Relaxed structures from a DFT study of an O vacancy near the interface of amorphous Al2O3 on ZnO(11-20)

They can include metastable forms and reference structures, such as a clean host or a free molecule. Learned potentials proposed many of the starting structures, and made any amorphous part.

A periodic cell (Al50O138Zn64, charge +1, net moment 1 μB), relaxed in HSE06:
252
Lattice="11.2082 0 0 0 10.4233 0 0 0 24.4161" pbc="T T T"
Zn 7.544 2.709 0.254
O 3.935 7.174 0.5
O 9.677 1.761 0.553
Zn 3.833 5.172 0.611
O 7.561 10.063 0.575
Zn 9.557 10.223 0.575
O 1.864 4.638 0.728
O 7.568 4.635 0.65
O 3.787 2.093 0.828
Zn 1.871 2.642 0.778
O 9.477 7.305 0.817
Zn 1.987 7.925 0.766
Zn 7.635 7.958 0.829
O 1.996 9.829 0.764
Zn 3.738 0.084 0.932
Zn 9.318 5.279 0.937
O 6.735 2.104 2.167
Zn 10.359 2.536 2.241
Zn 6.657 5.21 2.23
Zn 6.731 0.148 2.296
O 4.744 4.662 2.266
O 6.692 7.211 2.347
Zn 4.837 7.818 2.262
O 4.88 9.81 2.319
O 10.391 9.789 2.313
Zn 1.045 10.412 2.331
O 1.048 1.98 2.364
Zn 4.888 2.695 2.386
O 10.414 4.538 2.352
O 1.129 7.196 2.416
Zn 10.482 7.835 2.428
Zn 1.043 5.243 2.459
Zn 7.627 2.636 3.844
O 3.92 1.977 3.935
O 9.486 1.974 3.906
O 7.596 4.61 3.902
Zn 3.892 5.236 3.949
O 3.924 7.216 3.908
O 7.622 9.802 3.879
Zn 9.49 10.417 3.942
Zn 2.039 2.579 3.967
O 2.038 4.562 3.984
Zn 9.473 5.181 3.992
O 9.501 7.164 3.994
Zn 2.057 7.843 4.017
Zn 7.63 7.813 3.968
O 2.04 9.815 3.957
Zn 3.917 10.412 3.957
O 6.726 1.97 5.496
Zn 10.446 2.573 5.519
Zn 6.71 5.197 5.548
O 10.444 9.765 5.548
Zn 6.722 10.41 5.524
O 1.109 1.957 5.588
Zn 4.856 2.595 5.557
O 4.836 4.578 5.554
O 10.448 4.554 5.583
Zn 1.11 5.181 5.612
O 1.121 7.164 5.621
O 6.72 7.177 5.599
Zn 4.852 7.797 5.561
Zn 10.453 7.783 5.605
O 4.855 9.776 5.557
Zn 1.103 10.4 5.579
Zn 7.671 2.566 7.112
O 7.663 9.759 7.141
O 3.933 1.949 7.179
O 9.54 1.932 7.163
Zn 2.061 2.565 7.197
O 2.061 4.545 7.222
O 7.66 4.548 7.165
Zn 3.928 5.181 7.192
Zn 9.533 5.163 7.214
O 9.537 7.143 7.246
O 3.938 7.162 7.209
Zn 2.062 7.779 7.231
Zn 7.668 7.781 7.209
O 2.049 9.759 7.194
Zn 3.917 10.389 7.166
Zn 9.533 10.372 7.179
Zn 10.497 2.558 8.743
Zn 6.729 10.373 8.743
O 6.761 1.932 8.767
Zn 4.896 2.574 8.765
O 4.876 4.555 8.828
Zn 1.151 5.148 8.844
Zn 6.744 5.179 8.772
Zn 10.488 7.735 8.845
Zn 4.893 7.781 8.81
O 10.467 9.716 8.815
O 4.862 9.756 8.787
Zn 1.118 10.376 8.802
O 1.157 1.939 8.863
O 10.481 4.536 8.853
O 1.158 7.131 8.897
O 6.767 7.156 8.888
Zn 7.712 2.587 10.323
O 9.565 1.9 10.386
O 4.018 1.95 10.421
Zn 2.154 2.555 10.435
O 7.671 4.561 10.407
Zn 3.983 5.173 10.444
Zn 2.162 7.764 10.44
O 2.048 9.728 10.416
O 7.671 9.714 10.364
Zn 9.529 10.344 10.399
Zn 3.91 10.386 10.369
O 2.107 4.547 10.483
Zn 9.564 5.089 10.489
O 4.035 7.153 10.502
Zn 7.718 7.749 10.478
O 9.582 7.089 10.557
Zn 10.668 2.342 11.892
Zn 6.737 10.37 11.942
O 6.808 1.971 12.041
Zn 10.566 7.824 12.028
O 4.892 9.766 11.987
O 1.326 1.844 12.15
Zn 4.867 2.544 12.085
O 10.559 4.34 12.095
Zn 1.19 5.115 12.12
Zn 6.863 5.128 12.1
Zn 4.937 7.762 12.148
O 10.449 9.795 12.119
Zn 1.215 10.297 12.111
O 4.928 4.575 12.17
O 1.218 7.157 12.231
O 6.896 7.113 12.401
O 8.163 4.222 13.26
O 2.598 9.444 13.27
O 7.861 9.526 13.3
O 9.315 1.595 13.418
O 3.706 1.651 13.411
Al 7.763 2.515 13.445
O 2.404 4.247 13.468
O 3.722 6.826 13.466
Al 3.985 5.072 13.637
Al 2.233 7.782 13.582
Al 4.099 10.352 13.553
Al 9.498 10.141 13.704
Al 2.146 2.442 13.751
Al 9.912 4.385 13.785
Al 7.823 7.82 13.761
O 9.647 7.706 13.879
O 0.473 2.89 14.349
O 0.047 5.468 14.377
O 11.019 0.143 14.585
O 5.399 9.979 14.589
O 6.771 1.973 14.785
Al 10.387 1.836 14.935
O 4.905 4.273 14.915
Al 10.874 7.045 14.995
O 1.102 8.082 14.988
Al 6.812 0.202 15.321
O 9.477 3.496 15.261
Al 1.285 4.37 15.295
O 7.473 7.245 15.399
O 8.614 10.356 15.497
O 2.341 0.344 15.738
O 2.47 2.975 15.744
Al 0.938 9.797 15.707
O 2.707 5.543 15.766
Al 6.092 3.148 15.935
Al 3.735 4.138 16.295
O 4.909 7.668 16.311
O 6.868 4.759 16.383
Al 6.144 6.388 16.51
O 10.198 6.71 16.57
O 10.281 1.675 16.703
Al 3.118 1.473 16.848
Al 8.599 7.361 16.787
O 4.6 2.669 16.92
Al 10.1 3.419 16.915
O 0.366 4.406 16.871
Al 3.417 6.752 17.003
O 6.371 10.366 17.026
Al 9.451 0.06 17.106
O 11.093 9.62 17.187
O 7.209 2.524 17.314
O 4.603 5.403 17.469
Al 5.014 9.126 17.572
O 1.722 6.872 17.74
O 3.924 0.065 17.828
O 8.739 8.811 17.756
Al 7.463 4.162 17.911
O 7.267 6.807 17.911
Al 0.208 5.93 17.987
O 9.192 4.341 18.142
Al 6.99 1.082 18.268
O 2.15 1.612 18.435
O 3.904 7.891 18.427
O 8.674 0.695 18.635
O 2.806 4.173 18.82
Al 11.107 8.992 18.859
Al 4.53 4.486 19.037
Al 7.555 8.256 18.968
Al 1.349 3.066 19.119
O 10.638 7.27 19.105
Al 2.83 0.15 19.192
O 6.28 4.107 19.22
Al 2.388 7.683 19.173
O 6.103 9.209 19.167
O 10.872 2.409 19.343
O 1.634 9.253 19.301
O 0.393 4.754 19.386
Al 9.978 3.957 19.774
O 6.281 1.463 19.947
Al 9.697 1.257 20.072
O 10.402 9.942 20.175
O 8.64 2.773 20.268
O 2.18 6.648 20.484
O 8.129 7.755 20.521
Al 5.676 10.29 20.517
Al 6.976 3.102 20.569
Al 2.351 4.83 20.686
Al 9.768 6.962 20.67
O 3.885 10.326 20.66
O 4.209 4.753 20.76
O 1.802 3.066 20.863
O 9.462 5.232 20.904
O 11.034 7.637 21.743
O 6.868 4.386 21.795
O 6.633 9.652 21.847
O 10.145 1.188 21.931
Al 10.883 9.943 21.945
O 1.377 0.185 22.015
Al 5.286 5.088 22.11
O 5.453 6.847 22.143
Al 1.596 7.105 22.146
Al 7.089 7.789 22.147
Al 1.657 1.985 22.199
O 1.833 5.287 22.358
Al 3.117 10.121 22.357
Al 8.656 4.948 22.529
O 2.927 8.283 22.515
O 3.3 1.583 22.713
O 8.492 6.8 22.758
O 8.777 3.285 23.051
Al 10.121 2.277 23.343
Al 4.57 7.932 23.407
O 10.167 9.236 23.413
O 0.671 2.781 23.466
O 4.615 4.17 23.48
Al 10.228 7.381 23.546
O 6.124 1.577 23.598
O 10.298 5.319 23.577
O 4.513 9.814 23.558
Al 6.356 10.168 23.612
Al 4.558 2.396 23.664
Al 0.839 5.094 23.762
O 6.383 8.249 23.81
O 0.866 6.998 23.894

A periodic cell (Al50O139Zn64), relaxed in r2SCAN:
253
Lattice="11.2082 0 0 0 10.4233 0 0 0 24.4161" pbc="T T T"
Zn 7.525 2.725 0.263
O 3.943 7.183 0.515
O 9.695 1.751 0.591
Zn 3.83 5.184 0.622
O 7.568 10.074 0.595
Zn 9.563 10.218 0.592
O 7.546 4.634 0.706
Zn 1.871 2.641 0.804
O 1.872 4.635 0.759
O 9.474 7.295 0.836
Zn 1.988 7.929 0.774
Zn 7.639 7.951 0.82
O 1.996 9.832 0.809
Zn 3.74 0.093 0.941
O 3.789 2.102 0.853
Zn 9.308 5.264 0.935
O 6.73 2.104 2.187
Zn 6.736 0.148 2.308
Zn 10.349 2.539 2.264
O 4.73 4.67 2.289
Zn 6.639 5.23 2.262
Zn 4.827 7.828 2.259
O 4.88 9.818 2.337
O 10.383 9.787 2.348
O 1.042 1.982 2.394
Zn 4.889 2.705 2.405
O 10.409 4.537 2.368
O 1.127 7.199 2.434
O 6.684 7.227 2.356
Zn 10.48 7.831 2.431
Zn 1.033 10.416 2.36
Zn 1.036 5.247 2.472
O 3.909 1.983 3.946
O 9.478 1.978 3.933
Zn 7.618 2.639 3.857
O 7.586 4.612 3.919
O 3.912 7.223 3.906
O 7.615 9.808 3.901
Zn 9.482 -0.001 3.972
Zn 2.03 2.586 3.991
O 2.023 4.567 4.006
Zn 3.871 5.247 3.96
Zn 9.461 5.183 3.999
O 9.489 7.164 3.996
Zn 7.624 7.823 3.971
Zn 2.047 7.853 4.032
O 2.03 9.823 3.988
Zn 3.906 10.421 3.962
O 6.715 1.969 5.504
Zn 6.712 10.411 5.548
O 1.097 1.96 5.606
Zn 4.848 2.599 5.567
Zn 10.432 2.573 5.553
O 4.819 4.579 5.555
O 10.432 4.552 5.589
Zn 1.086 5.187 5.63
Zn 6.691 5.203 5.552
O 1.103 7.167 5.623
O 6.703 7.18 5.591
Zn 4.84 7.806 5.556
Zn 10.438 7.79 5.601
O 4.844 9.781 5.56
O 10.427 9.771 5.583
Zn 1.085 10.406 5.607
Zn 7.66 2.555 7.131
O 7.644 4.534 7.141
O 3.916 1.944 7.169
O 9.527 1.923 7.184
Zn 2.045 2.566 7.226
O 2.035 4.544 7.228
Zn 3.897 5.178 7.191
Zn 9.514 5.151 7.231
O 9.512 7.131 7.209
O 3.912 7.156 7.176
Zn 2.042 7.777 7.246
Zn 7.648 7.774 7.213
O 7.648 9.749 7.15
O 2.033 9.756 7.206
Zn 3.901 10.388 7.174
Zn 9.515 10.366 7.238
O 6.747 1.901 8.758
Zn 10.473 2.509 8.807
Zn 4.887 2.551 8.771
O 4.842 4.532 8.8
O 10.455 4.489 8.832
Zn 6.713 5.15 8.754
O 6.723 7.126 8.843
Zn 10.467 7.743 8.812
Zn 4.857 7.765 8.797
O 4.854 9.738 8.765
Zn 6.731 10.342 8.794
Zn 1.095 10.369 8.831
O 1.147 1.926 8.862
Zn 1.11 5.125 8.871
O 1.128 7.109 8.868
O 10.446 9.718 8.855
Zn 7.731 2.491 10.344
O 7.665 4.471 10.314
O 9.586 1.811 10.429
O 3.978 1.924 10.382
Zn 3.91 5.13 10.422
O 3.951 7.108 10.418
O 9.547 7.05 10.4
O 2.027 9.706 10.409
O 7.689 9.668 10.36
Zn 3.881 10.363 10.359
Zn 2.106 2.521 10.49
O 2.042 4.515 10.49
Zn 9.539 5.06 10.492
Zn 2.083 7.741 10.464
Zn 7.683 7.701 10.462
Zn 9.566 10.237 10.572
O 4.904 9.725 11.912
O 6.789 1.823 11.998
Zn 10.629 2.354 12.008
Zn 4.888 2.477 12.046
Zn 6.802 5.081 11.986
O 10.522 4.334 12.077
O 4.894 4.503 12.074
Zn 10.463 7.586 12.055
Zn 4.866 7.736 12.061
Zn 6.795 10.211 12.057
O 1.304 1.776 12.15
Zn 1.149 5.079 12.208
O 1.212 7.131 12.214
O 6.726 7.06 12.209
O 10.499 9.558 12.229
Zn 1.167 10.225 12.158
O 7.997 4.132 13.133
O 9.228 6.504 13.174
O 8.036 9.257 13.199
O 2.64 9.393 13.211
O 3.733 1.609 13.363
O 9.301 1.554 13.39
Al 7.747 2.44 13.388
O 2.452 4.183 13.413
O 3.732 6.777 13.395
Al 4.129 10.313 13.501
Al 9.655 4.818 13.646
Al 4.006 5.027 13.573
Al 7.85 7.542 13.578
Al 2.252 7.739 13.582
Al 2.178 2.385 13.775
Al 9.55 9.888 13.962
O 0.56 2.866 14.367
O 0.184 5.563 14.364
O 5.514 9.974 14.448
O 11.075 0.234 14.6
Al 10.373 1.929 14.832
O 6.738 1.997 14.758
O 4.926 4.263 14.863
O 9.782 8.301 14.945
O 9.515 3.714 15.093
O 1.282 8.115 15.069
Al 11.039 7.083 15.181
Al 6.783 0.265 15.348
Al 1.293 4.368 15.265
O 7.428 7.221 15.263
O 8.552 0.065 15.503
O 2.436 0.389 15.665
O 2.53 2.994 15.747
O 2.737 5.564 15.729
Al 0.999 9.862 15.694
Al 6.117 3.196 15.9
Al 3.772 4.174 16.264
O 4.921 7.709 16.316
O 6.86 4.801 16.351
Al 6.246 6.484 16.434
Al 8.787 7.618 16.439
O 10.189 1.826 16.613
O 10.253 6.584 16.686
Al 3.158 1.513 16.834
Al 10.062 3.58 16.763
O 4.641 2.704 16.93
O 0.427 4.379 16.881
Al 3.435 6.766 16.988
O 6.336 10.411 17.031
Al 9.491 0.183 17.073
O 11.177 9.786 17.211
O 7.23 2.58 17.291
O 4.589 5.411 17.467
Al 5.027 9.119 17.606
O 1.743 6.862 17.742
O 8.861 8.893 17.696
O 3.927 0.066 17.83
O 7.369 6.905 17.775
Al 7.472 4.24 17.878
Al 0.213 5.929 17.989
O 9.202 4.337 18.136
Al 7.004 1.139 18.24
O 2.162 1.631 18.418
O 3.913 7.9 18.455
O 8.685 0.75 18.629
Al 11.098 9.05 18.839
O 2.803 4.19 18.862
Al 7.66 8.264 18.869
Al 4.537 4.504 19.021
Al 1.34 3.077 19.103
O 10.71 7.32 19.134
Al 2.83 0.164 19.183
O 6.305 4.159 19.212
Al 2.378 7.688 19.173
O 6.168 9.198 19.155
O 1.636 9.271 19.328
O 10.893 2.389 19.409
O 0.391 4.76 19.397
Al 9.984 3.948 19.754
O 6.281 1.489 19.928
Al 9.691 1.266 20.092
O 10.392 9.954 20.203
O 8.648 2.785 20.318
Al 6.975 3.129 20.542
O 2.197 6.654 20.501
O 8.163 7.768 20.484
Al 5.707 10.29 20.482
Al 9.804 6.974 20.638
Al 2.367 4.826 20.68
O 3.907 10.335 20.662
O 4.233 4.742 20.77
O 1.809 3.066 20.871
O 9.475 5.242 20.896
O 6.881 4.395 21.806
O 11.038 7.625 21.777
O 6.647 9.674 21.848
O 1.38 0.195 22.046
O 10.132 1.187 21.984
Al 10.883 9.948 21.964
Al 5.296 5.101 22.114
O 5.46 6.863 22.141
Al 7.108 7.806 22.111
Al 1.657 2.001 22.209
Al 1.609 7.101 22.155
Al 3.132 10.134 22.348
O 1.859 5.28 22.377
Al 8.655 4.955 22.501
O 2.932 8.293 22.538
O 3.304 1.6 22.734
O 8.479 6.802 22.772
O 8.778 3.314 23.117
Al 10.118 2.285 23.376
Al 4.58 7.941 23.41
O 10.175 9.23 23.445
O 0.674 2.815 23.491
O 4.631 4.191 23.506
O 6.13 1.592 23.628
O 10.303 5.33 23.589
Al 10.235 7.367 23.551
O 4.518 9.829 23.577
Al 6.365 10.179 23.616
Al 4.561 2.415 23.68
Al 0.848 5.068 23.768
O 6.394 8.263 23.81
O 0.882 6.987 23.922
